crystal & symmetry & system & theory & result \\
\hline
ScHfAl$_{4}$ & F$\bar{4}$3m & - & PET-OMAD-S (machine-learned potential) & lowest zone-center optical phonon frequency (negative if imaginary) 138.1 cm-1 \\
NbTaInC & P-3m1 & - & PBEsol & lowest zone-center optical phonon frequency (negative if imaginary) 61.80 cm-1 \\
Ba$_{2}$NiGe$_{2}$O$_{7}$ & P$\bar{4}$2$_{1}$m & - & PET-OMat-S (machine-learned potential) & lowest zone-center optical phonon frequency (negative if imaginary) 33.68 cm-1 \\
AgGe$_{2}$P$_{3}$ & Imm2 & - & PET-OMAD-S (machine-learned potential) & lowest zone-center optical phonon frequency (negative if imaginary) 65.43 cm-1 \\
TaCo$_{2}$Al$_{5}$ & I4/mmm & - & PBEsol & lowest zone-center optical phonon frequency (negative if imaginary) 134.4 cm-1; reflectivity at 589 nm 55.59 %; refractive index at 589 nm 3.639; absorption index k at 589 nm 3.355; refractive index at 193 nm 1.601; absorption index k at 193 nm 2.696 \\
Zn6Sn & R-3m & - & PET-OMat-S (machine-learned potential) & lowest zone-center optical phonon frequency (negative if imaginary) 32.64 cm-1 \\
Ag$_{2}$CuSn & Fm$\bar{3}$m & - & SevenNet-0 (machine-learned potential) & lowest zone-center optical phonon frequency (negative if imaginary) 78.75 cm-1 \\
KLi2AcBi2 & P-3m1 & - & SevenNet-0 (machine-learned potential) & lowest zone-center optical phonon frequency (negative if imaginary) 49.18 cm-1 \\
PbH$_{3}$BrClF & Pnma & at p = 4 GPa & r2SCAN+D3(BJ) & lowest zone-center optical phonon frequency (negative if imaginary) 26.82 cm-1 \\
MgIn$_{2}$ & I4/mmm & uniaxial ε_[110] = +4.5%, ε$_{⊥}$ = 0 & vdW-DF-cx & lowest zone-center optical phonon frequency (negative if imaginary) 40.92 cm-1 \\
ordered InTe$_{0.5}$Se$_{0.5}$ & P6$_{3}$mc & - & r2SCAN+D3(BJ) & lowest zone-center optical phonon frequency (negative if imaginary) 16.12 cm-1 \\
Ta$_{2}$Co$_{2}$AlAs & I$\bar{4}$2d & - & SevenNet-0 (machine-learned potential) & lowest zone-center optical phonon frequency (negative if imaginary) 38.32 cm-1 \\